Simulation summary

[DFT-r2SCAN] substitutional P on the Ge/Si site at the PtSi(110)/Si₀.₅Ge₀.₅(111) interface, 0.63×10¹⁴ per cm² (remark: the reference site may not be converged; an idealized interface; this method failed its lab check): segregation energy (from the interior of Si0.5Ge0.5) = -0.97 eV, segregation energy (from the interior of PtSi) = -1.90 eV
[DFT-r2SCAN] substitutional Sn on Ge or Si sites at the Ge/Si(110) interface, 0.8×10¹⁴ per cm²: segregation energy (from the interior of Si) = 0.00 eV, segregation energy (from the interior of Ge) = -0.02 eV, shift of the band offsets (Ge less Si) = 0.00 eV
[DFT-HSE06] O interstitial at the TiN(001)/Si(001) interface, 1.35×10¹⁴ per cm² (remark: the contact is strongly strained; an idealized interface; the same calculation in r2SCAN failed its lab check): segregation energy (from the interior of Si) = -1.64 eV, segregation energy (from the interior of TiN) = -5.50 eV, partition energy (inside TiN less inside Si) = 3.86 eV
[DFT-r2SCAN] As in place of Ge or Si at the interface of SiO2 on Si0.5Ge0.5(001), 0.81×10¹⁴ per cm² (remark: an idealized interface; this method failed its lab check): segregation energy (from the interior of Si0.5Ge0.5) = -0.12 eV